DFT results

When ordered Ga-for-Al substitution (1 per 6 Al sites) in AlN in P6_3mc, no. 186 (wurtzite structure, neutral Al5GaN6 cell of symmetry P31m, in shear on (10-10) along [-12-10], other stresses relaxed) is calculated with RPBE (remark: not checked against measurements; earlier instabilities weren't tested), the ideal shear strength (ISS) taken as the first peak in true stress is 18.4 GPa, the engineering shear strain at peak shear stress is 24.5 % and the ideal shear strength change (τ_alloy − τ_host)/τ_host is 2.4 %.

When Ir in Fm-3m (in shear on (110) along [001], other stresses relaxed) is calculated with RPBE (remark: the same calculation in r2SCAN missed its lab check; in r2SCAN an instability sets in before the peak), the ideal shear strength (ISS) taken as the first peak in true stress is 35.8 GPa.

We ran HSE06 on r²SCAN geometries on ZnO in P6_3mc, no. 186 (wurtzite structure, in shear on (10-10) along [-12-10], other stresses relaxed) (remark: the same calculation in r2SCAN missed its lab check) and found that its ideal shear strength τ_max (estimated at the strain where the r2SCAN stress peaks) is 7.84 GPa.

We ran GGA-PBEsol on NbN in Fm-3m (in shear on (001) along [110], other stresses relaxed) (remark: the same calculation in r2SCAN missed its lab check; in r2SCAN the structure is unstable, or nearly so, even before it's strained; another distortion may set in much earlier; earlier instabilities weren't tested) and found that its ideal shear strength (ISS) taken as the first peak in true stress is 30.0 GPa.

We ran r²SCAN on Pd in Fm-3m, no. 225 (in shear on (111) along [11-2], other stresses relaxed) (remark: this method missed its lab check; a lower, probably false magnetic state was set aside) and found that its ideal shear strength (ISS) taken as the first peak in true stress is 1.82 GPa and its theoretical shear strength normalised by the shear modulus is 0.064.

When Rh in Fm-3m, no. 225 (in shear on (111) along [11-2], other stresses relaxed) is calculated with RPBE (remark: the same calculation in r2SCAN missed its lab check), the ideal shear strength (ISS) taken as the first peak in true stress is 11.2 GPa.

We ran HSE06 on r²SCAN geometries on BaTiO3 in P4mm, no. 99 (tetragonal perovskite structure, in shear on (010) along [001], other stresses relaxed) (remark: the same calculation in r2SCAN missed its lab check; in r2SCAN the structure is unstable, or nearly so, even before it's strained; earlier instabilities weren't tested) and found that its ideal shear strength τ_max (estimated at the strain where the r2SCAN stress peaks) is 8.45 GPa.

We ran r²SCAN on Ta in Im-3m, no. 229 (in shear on (110) along [1-11], other stresses relaxed) (remark: this method missed its lab check; the structure may change to another form before the highest stress) and found that its ideal shear strength (ISS) taken as the first peak in true stress is 7.46 GPa and its theoretical shear strength normalised by the shear modulus is 0.133.